perturbation theory (r2SCAN) gives AgCuGaInTe4 (I-4, No. 82) (temperature: 900, bands: hse06, carriers: holes, doping: 19) a clamped-ion permittivity ε∞ used for AMSET transport calculations of 10.9.
perturbation theory (r2SCAN) gives KLaSn3Te5 (R3m, No. 160) (temperature: 600, bands: hse06, carriers: electrons, doping: 19) a clamped-ion permittivity ε∞ used for AMSET transport calculations of 14.0.
perturbation theory (r2SCAN) gives As2Pt2Sr (P2_1/c, No. 14) (temperature: 600, bands: hse06, carriers: electrons, doping: 19) a clamped-ion permittivity ε∞ used for AMSET transport calculations of 15.6.
perturbation theory (r2SCAN) gives GePbSnTe3 (Cm, No. 8) (temperature: 600, bands: hse06, carriers: holes, doping: 19) a clamped-ion permittivity ε∞ used for AMSET transport calculations of 30.1.
perturbation theory (r2SCAN) predicts that GaInTe2 (Pm, No. 6) has a clamped-ion permittivity ε∞ used for AMSET transport calculations of 8.6.
perturbation theory (r2SCAN) predicts that BaLi3Mg2Sb4Y (P3m1, No. 156) (temperature: 600, bands: hse06, carriers: electrons, doping: 19) has a clamped-ion permittivity ε∞ used for AMSET transport calculations of 10.5.
perturbation theory (r2SCAN) predicts that Ag2O3Pd (C2/m, No. 12) has a clamped-ion permittivity ε∞ used for AMSET transport calculations of 13.4.
perturbation theory (r2SCAN) gives Ge7S3Sn6Te10 (R3, No. 146) (temperature: 300, bands: hse06, carriers: holes, doping: 19) a clamped-ion permittivity ε∞ used for AMSET transport calculations of 29.5.
perturbation theory (r2SCAN) gives Cu3Se2TaTe2 (F-43m, No. 216) (temperature: 900, bands: hse06, carriers: electrons, doping: 19) a clamped-ion permittivity ε∞ used for AMSET transport calculations of 7.6.
perturbation theory (r2SCAN) predicts that BrGe2ISi2 (P3m1, No. 156) (temperature: 300, bands: hse06, carriers: electrons, doping: 19) has a clamped-ion permittivity ε∞ used for AMSET transport calculations of 7.9.
perturbation theory (r2SCAN) gives KSbSn (P6_3mc, No. 186) (temperature: 300, bands: hse06, carriers: electrons, doping: 19) a clamped-ion permittivity ε∞ used for AMSET transport calculations of 9.8.
perturbation theory (r2SCAN) gives I2MgSb2 (R3m, No. 160) (temperature: 600, bands: hse06, carriers: electrons, doping: 19) a clamped-ion permittivity ε∞ used for AMSET transport calculations of 6.8.